DFT results

DFT (LDA) run on Ti₄C₂PS in P6̄m2, no. 187 (remark: doubtful: it includes the strain energy of another functional's geometry) finished: E_f = -1.33 eV atom⁻¹
LAK run on KHBr₂ in I4/mcm, no. 140 finished: E_f = -1.27 eV atom⁻¹
DFT-r2SCAN run on Sc₂ZrN₃ in P3̄m1, no. 164 finished: E_f = -2.15 eV atom⁻¹
DFT-PBEsol run on Fe6SnPb5 in Imm2 finished: E_f = 0.28 eV atom⁻¹
RPA@r2SCAN run on V₂GeN in P6₃/mmc, no. 194 finished: E_f = -0.73 eV atom⁻¹
DFT (LDA) run on LaPd₂Ga in R3̄m, no. 166 finished: E_f = -0.83 eV atom⁻¹
PET-OMat-S (machine-learned potential) run on Mg₂Cu₃Ge in R3̄m, no. 166 finished: E_f = -0.18 eV atom⁻¹
SevenNet-0 (machine-learned potential) run on InAlB₂N₄ in Pm, no. 6 finished: E_f = -0.58 eV atom⁻¹
DFT-HSE06 run on Cs₄AuCuAs₂ in C2/m, no. 12 (remark: doubtful: it includes the strain energy of another functional's geometry) finished: E_f = -0.46 eV atom⁻¹
DFT-r2SCAN run on Cu2CdTiS2Se2 in Fmm2 finished: E_f = -0.79 eV atom⁻¹
optPBE-vdW run on Cu₂Al₃ in P3̄m1, no. 164 finished: E_f = -0.16 eV atom⁻¹
MS2 run on Ti₃N₄ in C2/m, no. 12 (remark: doubtful: it includes the strain energy of another functional's geometry) finished: E_f = -1.54 eV atom⁻¹
DFT-r2SCAN run on Ag2NaInBr4 in P2/m finished: E_f = -0.92 eV atom⁻¹
DFT-HSE06 run on Sc₃Zn₂Ge in P3̄m1, no. 164 finished: E_f = -0.55 eV atom⁻¹
PET-OMAD-S (machine-learned potential) run on GaY2ScN4 in Cm finished: E_f = -1.41 eV atom⁻¹
DFT-HSE06 run on BaAgAl in P4/nmm, no. 129 finished: E_f = -0.19 eV atom⁻¹